Computed values

Crystal & Space group & Functional & Remark & Largest atomic moment [μB] & Magnetisation [T] & Lead of parallel spins over the best other order [meV per magnetic atom] \\
\hline
Gd3(BO3)2F3 & C2/c & r2SCAN & the magnetic order is undecided & 6.89 & 0.50 & 0.0 \\